Q: What does PBEsol give for KBrF6 in R-3m?
A: The heat of formation is -1.6 eV per atom.

Task: estimate the PBEsol result for ordered In0.375Al0.625P0.75As0.25 in R3m, rhombohedral.
Answer: heat of formation -0.4 eV per atom

Q: What does HSE06 give for Pb2CdSnTe4 in P4mm?
A: The heat of formation is -0.4 eV per atom.

Task: estimate the r2SCAN result for Zn2CaP in Cm, monoclinic (remark: doubtful).
Answer: heat of formation -0.5 eV per atom

Task: estimate the PET-OMat-S (machine-learned potential) result for ordered ZnS0.25Se0.5Te0.25 in P3m1, trigonal.
Answer: heat of formation -0.6 eV per atom

Task: estimate the MACE-MPA-0 (machine-learned potential) result for Al2GaCuLa in Imm2, orthorhombic.
Answer: heat of formation -0.5 eV per atom

Q: What does AM05 give for Rb2CsAt3 in P-3m1, trigonal?
A: The heat of formation is -1.5 eV per atom.

Q: What does MACE-MPA-0 (machine-learned potential) give for TaAg2Al3 in P4mm?
A: The heat of formation is 0.0 eV per atom.

Q: What does r2SCAN give for SnPb4Se5 in C2/m, monoclinic?
A: The heat of formation is -0.6 eV per atom.

Task: estimate the r2SCAN result for W3Ta in Cmcm, orthorhombic.
Answer: heat of formation -0.1 eV per atom

Task: estimate the HSE06 result for Nb4B2SnGe in P-6m2.
Answer: heat of formation -0.6 eV per atom

Q: What does HSE06 give for PdIrLa2 in Amm2, orthorhombic?
A: The heat of formation is -0.9 eV per atom.

Task: estimate the BLYP result for SnCoZn2 in P6_3/mmc, hexagonal (remark: doubtful: it includes the strain energy of another functional's geometry).
Answer: heat of formation 0.2 eV per atom

Task: estimate the TM result for AgTiZr in I4mm, tetragonal.
Answer: heat of formation -0.1 eV per atom

Task: estimate the r2SCAN result for Cd6Se2TeS3 in P1, triclinic.
Answer: heat of formation -0.7 eV per atom

Task: estimate the PBEsol result for GaTiSc2C in P4/mmm, tetragonal.
Answer: heat of formation -0.7 eV per atom

Q: What does PET-OMat-S (machine-learned potential) give for Ba2Ag6AlGa3 in P-6m2?
A: The heat of formation is -0.2 eV per atom.

Q: What does SOGGA give for TaWTi2C4 in P3m1?
A: The heat of formation is -0.2 eV per atom.

Task: estimate the OFR2 result for SbOBr in P4/nmm, tetragonal (remark: doubtful: it includes the strain energy of another functional's geometry).
Answer: heat of formation -1.1 eV per atom

Task: estimate the PET-MAD-S 1.6 (machine-learned potential) result for Mg3Pt2ZnGa3 in P-62m.
Answer: heat of formation -0.6 eV per atom

Task: estimate the r2SCAN result for GaTi4C2As in P-6m2, hexagonal.
Answer: heat of formation -1.0 eV per atom

Task: estimate the r2SCAN result for Mg3ZnSTe3 in R3m.
Answer: heat of formation -1.0 eV per atom

Task: estimate the PBEsol result for ordered Mg0.25Zn0.75O in Cmmm, orthorhombic.
Answer: heat of formation -1.7 eV per atom

Task: estimate the PBEsol result for HfNb3CN3 in Pm-3m.
Answer: heat of formation -1.2 eV per atom